Task: estimate the r²SCAN result for Fe$_{2}$Co in Cmmm.
Answer: unscreened plasma energy of free electrons 6.21 eV, lowest plasmon 7.00 eV, plasmonic quality −ε1/ε2 at 633 nm 0.02, sunlight absorbed by an opaque piece 38 %, daylight through a 10 nm film 23 % and width of hyperbolic range 0.00 eV